{"formula": "C2H6N4Se2", "sg": "P21/c", "case": "at 3 GPa", "xc": "DD-RSH-CAM", "calculated VBM–CBM gap [eV]": 2.66}
{"formula": "Bi2CN2O2", "sg": "No. 164", "case": "on the lattice of Y2CN2O2", "xc": "r2SCAN0", "calculated VBM–CBM gap [eV]": 3.49}
{"formula": "scheelite-type SrMoO4", "sg": "I41/a", "case": "at 16 GPa", "xc": "HSE06", "calculated VBM–CBM gap [eV]": 5.36}
{"formula": "LiNaPb2Cl6", "sg": "No. 146", "case": "R3 order with 38% unlike pairs", "xc": "HSE06", "calculated VBM–CBM gap [eV]": 4.49}
{"formula": "LiGeBiSe3", "sg": "No. 156", "xc": "r2SCAN", "calculated VBM–CBM gap [eV]": 1.20}
{"formula": "γ-InSe", "sg": "No. 160", "xc": "HSE06+D3", "calculated VBM–CBM gap [eV]": 1.22, "experiment": "band gap 1.32 eV (rhombohedral, indirect)"}
{"formula": "Ni5CoPd3Pt", "sg": "No. 25", "xc": "PBEsol", "calculated VBM–CBM gap [eV]": 0.00}
{"formula": "BeZn3TeS3", "sg": "R3m", "case": "Cm order with 50% unlike pairs", "xc": "HSE06", "calculated VBM–CBM gap [eV]": 2.51}